Relaxed structures from a DFT study of the etch step (*N)2(*NH)SiF + H2O(g) → (*N)(*NH)SiF(OH) + *NH (H2O breaking the Si-N back bond (to *N)) on β-Si3N4(0001) with 6.0 F and 6.0 NH per nm²

They can include metastable forms, forms that only their symmetry keeps from distorting, and reference structures, such as a clean host or a free molecule. Many lattices were held, and may come from another functional. Learned potentials proposed many of the starting structures, and made any amorphous part.

A slab (9 F, 29 H, 60 N, 1 O and 45 Si atoms), relaxed in r2SCAN+rVV10 with the first 60 atoms held:
144
Lattice="13.1581 0 0 -6.5791 11.3953 0 0 0 22.5" pbc="T T F"
H 10.907 0.976 6
H 6.859 1.361 6
H 1.971 1.461 6
H 4.328 4.775 6
H 0.28 5.159 6
H 8.55 5.26 6
H -2.251 8.573 6
H 6.859 8.958 6
H 1.971 9.058 6
H 4.546 1.866 6.36
H -0.657 2.727 6.36
H 9.269 3.005 6.359
H -2.033 5.664 6.36
H 5.922 6.525 6.36
H 2.689 6.803 6.359
H 4.546 9.463 6.36
H -0.657 10.323 6.36
H -3.89 10.602 6.359
N 8.772 0 7.197
Si 10.487 0.212 7.197
Si 7.731 1.379 7.197
Si 1.52 2.207 7.197
N -0.203 2.392 7.197
N 4.609 2.426 7.197
N 8.752 2.779 7.197
N 2.193 3.798 7.197
Si 3.908 4.011 7.197
Si 1.152 5.177 7.197
Si 8.099 6.006 7.197
N -1.97 6.225 7.197
N 6.376 6.191 7.197
N 2.173 6.577 7.197
N -4.386 7.597 7.197
Si -2.672 7.809 7.197
Si 7.731 8.975 7.197
Si 1.52 9.804 7.197
N -0.203 9.989 7.197
N 4.609 10.023 7.197
N -4.406 10.375 7.197
N 4.386 0 8.649
N 10.985 1.02 8.649
N 1.97 1.372 8.649
N 6.783 1.406 8.649
Si 5.059 1.591 8.649
Si -1.152 2.42 8.649
Si 9.251 3.586 8.649
N -2.193 3.799 8.649
N 4.406 4.818 8.649
N 0.203 5.205 8.649
N 8.549 5.171 8.649
Si -1.52 5.389 8.649
Si 5.427 6.218 8.649
Si 2.672 7.384 8.649
N 4.386 7.597 8.649
N -2.173 8.617 8.649
N 1.97 8.969 8.649
N 6.782 9.003 8.649
Si 5.059 9.188 8.649
Si -1.152 10.017 8.649
Si -3.908 11.183 8.649
N 8.772 0.001 10.103
Si 10.489 0.203 10.093
Si 7.739 1.387 10.092
Si 1.507 2.21 10.093
N -0.219 2.384 10.1
N 4.62 2.414 10.104
N 8.754 2.794 10.102
N 2.191 3.798 10.105
Si 3.907 3.999 10.091
Si 1.158 5.185 10.093
Si 8.089 6.009 10.092
N -1.955 6.215 10.101
N 6.361 6.184 10.102
N 2.177 6.593 10.102
N -4.384 7.596 10.104
Si -2.667 7.797 10.093
Si 7.742 8.982 10.091
Si 1.509 9.81 10.09
N -0.22 9.984 10.105
N 4.623 10.014 10.102
N -4.402 10.392 10.105
N 10.955 1.025 11.54
N 1.984 1.398 11.542
N 6.796 1.379 11.54
N 4.37 4.824 11.535
N 0.214 5.185 11.542
N 8.567 5.194 11.536
N -2.199 8.612 11.543
N 1.995 8.998 11.533
N 6.796 8.968 11.535
Si 5.078 1.588 11.571
Si -1.162 2.408 11.569
Si 9.246 3.602 11.566
N -2.193 3.798 11.649
Si -1.505 5.384 11.568
Si 5.415 6.202 11.565
Si 2.671 7.406 11.561
Si 5.081 9.183 11.563
Si -1.164 10 11.572
Si -3.917 11.202 11.573
N 4.385 -0.001 11.673
N 4.39 7.597 11.659
N -0.155 2.38 12.948
N 4.608 2.498 12.945
N 8.707 2.744 12.947
N 6.431 6.155 12.941
N 2.129 6.549 12.937
N -0.141 9.95 12.945
N 4.609 10.085 12.938
N -4.47 10.34 12.946
Si 10.468 0.218 12.979
Si 7.737 1.358 12.981
Si 1.525 2.227 12.982
Si 3.882 4.026 12.98
Si 1.16 5.167 12.979
Si 8.116 6.014 12.98
N -1.99 6.271 12.951
Si -2.694 7.81 12.984
Si 7.729 8.946 12.979
Si 1.545 9.817 12.977
N 8.773 0 13.132
N 2.188 3.804 13.139
N 8.77 7.593 13.137
H 4.626 1.971 13.81
H -0.635 2.75 13.774
H 9.186 3.026 13.797
H -2.116 5.678 13.767
H 5.962 6.388 13.808
H 2.566 6.84 13.804
H 4.647 9.564 13.806
H -0.608 10.186 13.813
H -4.03 10.626 13.813
F 10.929 1.014 14.284
F 6.778 1.335 14.259
F 2.031 1.407 14.259
F 4.346 4.866 14.257
F 0.24 5.198 14.286
F 8.602 5.199 14.26
F -2.231 8.655 14.258
F 6.767 8.926 14.254
F 2.043 8.998 14.256
O -1.826 3.623 15.11
H -1.2 4.164 15.603
H 11.114 2.878 15.681

A slab (9 F, 29 H, 60 N, 1 O and 45 Si atoms), relaxed in r2SCAN+rVV10 with the first 60 atoms held:
144
Lattice="13.1581 0 0 -6.5791 11.3953 0 0 0 22.5" pbc="T T F"
H 10.907 0.976 6
H 6.859 1.361 6
H 1.971 1.461 6
H 4.328 4.775 6
H 0.28 5.159 6
H 8.55 5.26 6
H -2.251 8.573 6
H 6.859 8.958 6
H 1.971 9.058 6
H 4.546 1.866 6.36
H -0.657 2.727 6.36
H 9.269 3.005 6.359
H -2.033 5.664 6.36
H 5.922 6.525 6.36
H 2.689 6.803 6.359
H 4.546 9.463 6.36
H -0.657 10.323 6.36
H -3.89 10.602 6.359
N 8.772 0 7.197
Si 10.487 0.212 7.197
Si 7.731 1.379 7.197
Si 1.52 2.207 7.197
N -0.203 2.392 7.197
N 4.609 2.426 7.197
N 8.752 2.779 7.197
N 2.193 3.798 7.197
Si 3.908 4.011 7.197
Si 1.152 5.177 7.197
Si 8.099 6.006 7.197
N -1.97 6.225 7.197
N 6.376 6.191 7.197
N 2.173 6.577 7.197
N -4.386 7.597 7.197
Si -2.672 7.809 7.197
Si 7.731 8.975 7.197
Si 1.52 9.804 7.197
N -0.203 9.989 7.197
N 4.609 10.023 7.197
N -4.406 10.375 7.197
N 4.386 0 8.649
N 10.985 1.02 8.649
N 1.97 1.372 8.649
N 6.783 1.406 8.649
Si 5.059 1.591 8.649
Si -1.152 2.42 8.649
Si 9.251 3.586 8.649
N -2.193 3.799 8.649
N 4.406 4.818 8.649
N 0.203 5.205 8.649
N 8.549 5.171 8.649
Si -1.52 5.389 8.649
Si 5.427 6.218 8.649
Si 2.672 7.384 8.649
N 4.386 7.597 8.649
N -2.173 8.617 8.649
N 1.97 8.969 8.649
N 6.782 9.003 8.649
Si 5.059 9.188 8.649
Si -1.152 10.017 8.649
Si -3.908 11.183 8.649
N 8.775 0.017 10.108
Si 10.495 0.217 10.101
Si 7.73 1.398 10.098
Si 1.502 2.205 10.094
N -0.223 2.412 10.118
N 4.605 2.41 10.099
N 8.757 2.798 10.107
N 2.187 3.792 10.128
Si 3.901 3.998 10.101
Si 1.158 5.183 10.101
Si 8.08 5.993 10.096
N -1.96 6.218 10.1
N 6.35 6.166 10.113
N 2.178 6.593 10.1
N 8.764 7.576 10.107
Si -2.68 7.798 10.085
Si 7.746 8.966 10.083
Si 1.517 9.823 10.084
N -0.212 9.983 10.099
N 4.624 10.024 10.102
N -4.345 10.319 10.071
N 1.916 1.259 11.445
N 6.774 1.401 11.54
N 8.572 5.193 11.542
Si 2.683 7.429 11.543
N -2.215 8.625 11.531
N 2.005 9.015 11.521
N 6.804 9.011 11.536
Si -3.882 11.146 11.529
N 10.969 1.039 11.558
Si 5.05 1.598 11.579
Si -1.139 2.431 11.601
Si 9.25 3.603 11.574
N 4.33 4.815 11.564
N 0.214 5.202 11.553
Si -1.508 5.394 11.566
Si 5.399 6.185 11.58
N 4.401 7.604 11.648
Si 5.082 9.193 11.563
Si -1.152 9.994 11.561
N -2.189 3.807 11.664
N -2.181 11.383 11.664
H 1.125 1.241 12.088
N 4.496 2.469 12.938
N 8.697 2.743 12.948
N 6.433 6.158 12.944
N -1.999 6.289 12.938
N 2.142 6.613 12.929
N -0.144 9.929 12.941
N 4.598 10.092 12.939
Si 10.435 0.216 12.974
Si 7.709 1.367 12.985
Si 3.801 4.009 13.01
Si 1.127 5.282 13.011
Si 8.118 6.019 12.981
Si -2.699 7.817 12.969
Si 7.725 8.951 12.982
Si 1.542 9.815 12.972
N -4.432 10.345 12.972
N 8.748 0.006 13.115
N -0.205 2.317 13.062
N 8.766 7.604 13.133
N 2.102 3.904 13.329
H 4.188 1.85 13.685
H -3.683 10.295 13.662
H -0.903 2.049 13.762
H 9.104 3.052 13.824
H -1.953 5.769 13.807
H 5.955 6.3 13.826
H 2.618 6.869 13.786
H 4.61 9.561 13.802
H -0.603 10.188 13.807
H 1.876 0.501 14.011
Si 1.191 2.639 14.027
F 4.369 4.859 14.244
F -2.252 8.686 14.236
F 6.76 8.952 14.249
F 10.878 1.012 14.295
F 6.755 1.343 14.256
F 8.611 5.206 14.261
F 0.137 5.403 14.25
F 2.053 9.017 14.254
O 2.105 1.358 14.415
F 0.585 3.095 15.425

A slab (9 F, 29 H, 60 N, 1 O and 45 Si atoms), relaxed in r2SCAN+rVV10 with the first 60 atoms held:
144
Lattice="13.1581 0 0 -6.5791 11.3953 0 0 0 22.5" pbc="T T F"
H 10.907 0.976 6
H 6.859 1.361 6
H 1.971 1.461 6
H 4.328 4.775 6
H 0.28 5.159 6
H 8.55 5.26 6
H -2.251 8.573 6
H 6.859 8.958 6
H 1.971 9.058 6
H 4.546 1.866 6.36
H -0.657 2.727 6.36
H 9.269 3.005 6.359
H -2.033 5.664 6.36
H 5.922 6.525 6.36
H 2.689 6.803 6.359
H 4.546 9.463 6.36
H -0.657 10.323 6.36
H -3.89 10.602 6.359
N 8.772 0 7.197
Si 10.487 0.212 7.197
Si 7.731 1.379 7.197
Si 1.52 2.207 7.197
N -0.203 2.392 7.197
N 4.609 2.426 7.197
N 8.752 2.779 7.197
N 2.193 3.798 7.197
Si 3.908 4.011 7.197
Si 1.152 5.177 7.197
Si 8.099 6.006 7.197
N -1.97 6.225 7.197
N 6.376 6.191 7.197
N 2.173 6.577 7.197
N -4.386 7.597 7.197
Si -2.672 7.809 7.197
Si 7.731 8.975 7.197
Si 1.52 9.804 7.197
N -0.203 9.989 7.197
N 4.609 10.023 7.197
N -4.406 10.375 7.197
N 4.386 0 8.649
N 10.985 1.02 8.649
N 1.97 1.372 8.649
N 6.783 1.406 8.649
Si 5.059 1.591 8.649
Si -1.152 2.42 8.649
Si 9.251 3.586 8.649
N -2.193 3.799 8.649
N 4.406 4.818 8.649
N 0.203 5.205 8.649
N 8.549 5.171 8.649
Si -1.52 5.389 8.649
Si 5.427 6.218 8.649
Si 2.672 7.384 8.649
N 4.386 7.597 8.649
N -2.173 8.617 8.649
N 1.97 8.969 8.649
N 6.782 9.003 8.649
Si 5.059 9.188 8.649
Si -1.152 10.017 8.649
Si -3.908 11.183 8.649
N 8.777 0.018 10.111
Si 10.499 0.217 10.103
Si 7.734 1.397 10.097
Si 1.511 2.209 10.091
N -0.216 2.405 10.117
N 4.602 2.414 10.109
N 8.76 2.796 10.107
N 2.187 3.8 10.118
Si 3.898 4.006 10.096
Si 1.157 5.187 10.098
Si 8.083 5.992 10.096
N -1.959 6.216 10.1
N 6.351 6.16 10.11
N 2.174 6.598 10.101
N 8.768 7.573 10.102
Si -2.678 7.797 10.088
Si 7.743 8.958 10.082
Si 1.517 9.823 10.084
N -0.211 9.985 10.099
N 4.624 10.022 10.102
N -4.357 10.321 10.073
N 1.966 1.293 11.449
N 6.781 1.399 11.548
N 0.213 5.201 11.547
N 8.576 5.187 11.538
Si 2.679 7.431 11.546
N -2.217 8.626 11.533
N 2.008 9.02 11.524
N 6.795 8.952 11.523
Si -3.888 11.142 11.534
N 10.977 1.038 11.56
Si 5.054 1.585 11.575
Si -1.121 2.425 11.605
Si 9.263 3.602 11.571
N 4.314 4.837 11.556
Si -1.51 5.398 11.569
Si 5.403 6.194 11.575
Si 5.087 9.185 11.559
Si -1.156 9.993 11.562
N -2.18 11.383 11.642
N -2.175 3.802 11.671
N 4.394 7.602 11.652
H 1.164 1.231 12.078
N 8.712 2.741 12.947
N 6.433 6.137 12.94
N -2 6.298 12.935
N 2.122 6.625 12.935
N -0.144 9.938 12.941
N 4.613 10.087 12.938
N -4.482 10.343 12.924
Si 10.454 0.211 12.976
Si 7.74 1.359 12.975
N 4.54 2.476 12.97
Si 3.815 4.03 13.001
Si 1.124 5.28 13
Si 8.122 6.015 12.977
Si -2.707 7.833 12.981
Si 7.724 8.952 12.974
Si 1.54 9.813 12.975
N 8.763 0 13.125
N -0.164 2.301 13.056
N 8.76 7.599 13.127
N 2.123 3.916 13.293
H 3.129 1.545 13.831
H -0.854 2.05 13.769
H 5.112 2.274 13.787
H 9.141 3.035 13.817
H -1.951 5.782 13.806
H 5.967 6.341 13.817
H 2.57 6.907 13.799
H 4.65 9.563 13.805
H -0.625 10.119 13.815
H -4.299 10.851 13.787
Si 1.257 2.616 13.993
F 6.762 8.946 14.246
F 10.896 1.013 14.293
O 2.293 1.408 14.328
F 6.772 1.369 14.252
F 4.41 4.816 14.26
F 8.613 5.197 14.256
F 0.144 5.346 14.252
F -2.228 8.658 14.257
F 2.046 9.016 14.261
F 0.631 2.948 15.414

A slab (9 F, 29 H, 60 N, 1 O and 45 Si atoms), relaxed in r2SCAN+rVV10 with the first 60 atoms held:
144
Lattice="13.1581 0 0 -6.5791 11.3953 0 0 0 22.5" pbc="T T F"
H 10.907 0.976 6
H 6.859 1.361 6
H 1.971 1.461 6
H 4.328 4.775 6
H 0.28 5.159 6
H 8.55 5.26 6
H -2.251 8.573 6
H 6.859 8.958 6
H 1.971 9.058 6
H 4.546 1.866 6.36
H -0.657 2.727 6.36
H 9.269 3.005 6.359
H -2.033 5.664 6.36
H 5.922 6.525 6.36
H 2.689 6.803 6.359
H 4.546 9.463 6.36
H -0.657 10.323 6.36
H -3.89 10.602 6.359
N 8.772 0 7.197
Si 10.487 0.212 7.197
Si 7.731 1.379 7.197
Si 1.52 2.207 7.197
N -0.203 2.392 7.197
N 4.609 2.426 7.197
N 8.752 2.779 7.197
N 2.193 3.798 7.197
Si 3.908 4.011 7.197
Si 1.152 5.177 7.197
Si 8.099 6.006 7.197
N -1.97 6.225 7.197
N 6.376 6.191 7.197
N 2.173 6.577 7.197
N -4.386 7.597 7.197
Si -2.672 7.809 7.197
Si 7.731 8.975 7.197
Si 1.52 9.804 7.197
N -0.203 9.989 7.197
N 4.609 10.023 7.197
N -4.406 10.375 7.197
N 4.386 0 8.649
N 10.985 1.02 8.649
N 1.97 1.372 8.649
N 6.783 1.406 8.649
Si 5.059 1.591 8.649
Si -1.152 2.42 8.649
Si 9.251 3.586 8.649
N -2.193 3.799 8.649
N 4.406 4.818 8.649
N 0.203 5.205 8.649
N 8.549 5.171 8.649
Si -1.52 5.389 8.649
Si 5.427 6.218 8.649
Si 2.672 7.384 8.649
N 4.386 7.597 8.649
N -2.173 8.617 8.649
N 1.97 8.969 8.649
N 6.782 9.003 8.649
Si 5.059 9.188 8.649
Si -1.152 10.017 8.649
Si -3.908 11.183 8.649
N 8.776 0.016 10.109
Si 10.496 0.215 10.101
Si 7.733 1.396 10.096
Si 1.507 2.206 10.098
N -0.22 2.408 10.119
N 4.606 2.414 10.097
N 8.761 2.796 10.107
N 2.187 3.796 10.126
Si 3.901 4 10.098
Si 1.157 5.184 10.099
Si 8.081 5.994 10.096
N -1.96 6.217 10.099
N 6.35 6.163 10.112
N 2.174 6.595 10.101
N 8.767 7.575 10.103
Si -2.678 7.799 10.087
Si 7.744 8.962 10.083
Si 1.514 9.822 10.084
N -0.213 9.985 10.099
N 4.624 10.022 10.102
N -4.357 10.326 10.075
N 1.931 1.285 11.47
N 6.778 1.401 11.539
N 0.21 5.2 11.548
N 8.572 5.189 11.54
Si 2.677 7.429 11.544
N -2.217 8.628 11.531
N 2.002 9.015 11.524
N 6.794 8.962 11.526
Si -3.888 11.151 11.537
N 10.973 1.037 11.558
Si 5.055 1.598 11.572
Si -1.137 2.429 11.598
Si 9.251 3.601 11.574
N 4.329 4.819 11.56
Si -1.514 5.4 11.568
Si 5.401 6.188 11.579
Si 5.084 9.184 11.559
Si -1.16 9.999 11.561
N -2.185 3.806 11.671
N 4.393 7.599 11.652
N -2.182 11.393 11.652
H 1.103 1.176 12.056
N 4.515 2.478 12.935
N 8.701 2.74 12.948
N 6.43 6.141 12.945
N -2.002 6.302 12.934
N 2.13 6.615 12.933
N -0.15 9.936 12.94
N 4.602 10.087 12.936
N -4.472 10.334 12.92
Si 10.438 0.211 12.972
Si 7.712 1.365 12.984
Si 3.813 4.012 13.001
Si 1.121 5.281 13
Si 8.117 6.014 12.98
Si -2.71 7.835 12.977
Si 7.723 8.949 12.975
Si 1.534 9.816 12.973
N 8.75 0.004 13.118
N -0.195 2.309 13.061
N 8.758 7.596 13.131
N 2.108 3.904 13.304
H 4.229 1.856 13.686
H -0.889 2.048 13.766
H 9.116 3.044 13.821
H -1.972 5.778 13.802
H 5.954 6.297 13.826
H 2.61 6.868 13.789
H 4.612 9.554 13.798
H -0.62 10.167 13.808
H -4.167 10.772 13.781
Si 1.211 2.638 13.988
F 10.886 1.006 14.294
F 6.759 1.345 14.258
F 4.357 4.857 14.251
F 8.611 5.198 14.26
F 0.14 5.36 14.252
F -2.243 8.666 14.256
F 2.043 9.018 14.258
F 6.769 8.958 14.255
O 2.194 1.387 14.43
H 2.089 1.2 15.37
F 0.601 3.012 15.422

A slab (9 F, 29 H, 60 N, 1 O and 45 Si atoms), relaxed in r2SCAN+rVV10 with the first 60 atoms held:
144
Lattice="13.1581 0 0 -6.5791 11.3953 0 0 0 22.5" pbc="T T F"
H 10.907 0.976 6
H 6.859 1.361 6
H 1.971 1.461 6
H 4.328 4.775 6
H 0.28 5.159 6
H 8.55 5.26 6
H -2.251 8.573 6
H 6.859 8.958 6
H 1.971 9.058 6
H 4.546 1.866 6.36
H -0.657 2.727 6.36
H 9.268 3.005 6.359
H -2.033 5.664 6.36
H 5.922 6.525 6.36
H 2.69 6.803 6.359
H 4.546 9.463 6.36
H -0.657 10.323 6.36
H -3.89 10.602 6.359
N 8.772 0 7.197
Si 10.487 0.212 7.197
Si 7.731 1.378 7.197
Si 1.52 2.207 7.197
N -0.203 2.392 7.197
N 4.609 2.426 7.197
N 8.752 2.779 7.197
N 2.193 3.798 7.197
Si 3.908 4.011 7.197
Si 1.152 5.177 7.197
Si 8.099 6.006 7.197
N -1.97 6.225 7.197
N 6.376 6.19 7.197
N 2.173 6.577 7.197
N -4.386 7.597 7.197
Si -2.672 7.809 7.197
Si 7.731 8.975 7.197
Si 1.52 9.804 7.197
N -0.203 9.989 7.197
N 4.609 10.023 7.197
N -4.406 10.375 7.197
N 4.386 0 8.649
N 10.985 1.02 8.649
N 1.97 1.372 8.649
N 6.782 1.406 8.649
Si 5.059 1.591 8.649
Si -1.152 2.42 8.649
Si 9.251 3.586 8.649
N -2.193 3.798 8.649
N 4.406 4.818 8.649
N 0.203 5.205 8.649
N 8.549 5.171 8.649
Si -1.52 5.39 8.649
Si 5.427 6.218 8.649
Si 2.672 7.384 8.649
N 4.386 7.597 8.649
N -2.173 8.617 8.649
N 1.97 8.969 8.649
N 6.782 9.003 8.649
Si 5.059 9.188 8.649
Si -1.152 10.017 8.649
Si -3.908 11.183 8.649
N 8.779 0.013 10.109
Si 10.5 0.215 10.105
Si 7.736 1.393 10.094
Si 1.504 2.206 10.088
N -0.217 2.393 10.116
N 4.632 2.419 10.101
N 8.755 2.795 10.103
N 2.191 3.792 10.138
Si 3.908 3.997 10.102
Si 1.16 5.183 10.1
Si 8.082 5.997 10.096
N -1.96 6.216 10.099
N 6.351 6.166 10.114
N 2.181 6.591 10.099
N 8.766 7.585 10.106
Si -2.675 7.796 10.087
Si 7.739 8.971 10.088
Si 1.519 9.82 10.086
N -0.21 9.98 10.1
N 4.627 10.02 10.104
N -4.388 10.358 10.086
N 2.031 1.321 11.435
N 6.788 1.39 11.541
N 0.215 5.2 11.546
N 8.573 5.192 11.539
Si 2.685 7.42 11.545
N -2.211 8.62 11.533
N 2.01 9.008 11.522
N 6.803 8.998 11.542
Si -3.881 11.155 11.538
N 10.979 1.031 11.56
Si 5.071 1.586 11.569
Si -1.126 2.419 11.605
Si 9.254 3.6 11.567
N -2.189 3.799 11.643
N 4.333 4.815 11.57
Si -1.507 5.384 11.562
Si 5.403 6.185 11.582
Si 5.083 9.19 11.567
Si -1.142 9.985 11.57
N 4.402 7.599 11.652
N -2.169 11.373 11.682
H 2.456 1.936 12.121
N 4.491 2.464 12.923
N 8.703 2.741 12.944
N 6.436 6.151 12.947
N -1.995 6.279 12.935
N 2.148 6.588 12.926
N -0.129 9.918 12.946
N 4.604 10.085 12.945
Si 10.456 0.218 12.987
Si 7.725 1.359 12.984
Si 3.81 4.016 13.019
Si 1.127 5.256 13.003
Si 8.121 6.011 12.981
Si -2.695 7.807 12.97
Si 7.73 8.942 12.984
Si 1.557 9.811 12.974
N -4.421 10.327 12.968
N 8.763 0.002 13.12
N -0.27 2.433 13.103
N 8.771 7.594 13.135
N 2.107 3.872 13.321
H 4.289 1.863 13.718
H -3.683 10.291 13.67
H -1.017 2.427 13.799
H 9.107 3.054 13.819
H -1.947 5.761 13.805
H 5.962 6.32 13.827
H 2.603 6.861 13.789
H 4.617 9.553 13.808
H -0.589 10.179 13.811
H 1.786 0.474 13.938
Si 1.155 2.617 14.028
F 6.757 1.343 14.247
F -2.243 8.671 14.239
F 10.886 1.009 14.308
O 2.071 1.319 14.339
F 4.378 4.843 14.263
F 8.616 5.195 14.259
F 0.151 5.383 14.253
F 6.768 8.941 14.253
F 2.072 9.004 14.251
F 0.627 3.072 15.457
